First-principles data

ScOF in Pmmn by r2SCAN+D4 -> magnetic moment 0.0 μB/atom
ErZrRu<sub>2</sub> in P4/mmm, (001)-oriented surface by RPBE -> RPBE activation energy for N<sub>2</sub> dissociation from the gas phase 0.83 eV, dissociation barrier of adsorbed N<sub>2</sub> (RPBE) 1.38 eV, N<sub>2</sub> dissociation TS energy (RPBE) 0.83 eV, non-dissociative N<sub>2</sub> adsorption energy with the RPBE functional -0.55 eV, RPBE energy of N<sub>2</sub> fragments coadsorbed on neighboring sites -0.48 eV